Computed values

SrIr4Ge6 in I-42m, (110) surface
functional: r2SCAN
surface energy: 1.26 J m-2

Cu6TaNbTe8 in No. 115
functional: r2SCAN
crystal density: 6.57 g/cc
formation energy with respect to competing phases: 0 meV/atom
cohesive energy of the solid: 3.84 eV atom⁻¹

Cs4InI5 in No. 166
functional: HSE06
calculated band gap: 4.04 eV

Ca4ZnO5 in No. 79
functional: r²SCAN+rVV10
net spin moment: 0.00 μB per atom

(111) MgCl6 surface in No. 12
functional: r²SCAN+rVV10
surface energy: 0.23 J m-2

(10-17) PbGe(BO3)2 surface in No. 148
functional: r2SCAN
surface energy: 0.59 J m-2

TiV2O7 in Pa-3
functional: r²SCANh
heat of formation: -2.77 eV atom⁻¹

La3Ga5SnO14 in P321
functional: r²SCAN, harmonic
lowest Γ-point optical phonon frequency (r2SCAN, negative if imaginary): -21 cm⁻¹
frequency of the top phonon branch at Γ at the r2SCAN level, ignoring LO-TO splitting: 756 cm⁻¹
minimum r2SCAN phonon frequency at cell-doubling zone-boundary points (negative if imaginary): 50 cm⁻¹
frequency of the leading phonon instability in r²SCAN (negative, 0 if no mode is unstable): -21 cm⁻¹
maximum phonon frequency (r2SCAN): 756 cm⁻¹